1. Au3Mg2Sc (No. 164): a learned potential, harmonic, on a structure that the potential relaxed and DFT didn't lowest optical phonon at Γ (negative if imaginary) by a learned potential 40 cm⁻¹, highest phonon at Γ without the LO shift by a learned potential 260 cm⁻¹, lowest phonon among the waves that double the cell (negative if imaginary) by a learned potential 22 cm⁻¹, most imaginary phonon (negative, or 0 if there is none) by a learned potential 0 cm⁻¹, top of the phonon spectrum by a learned potential 276 cm⁻¹, mean phonon frequency by a learned potential 143 cm⁻¹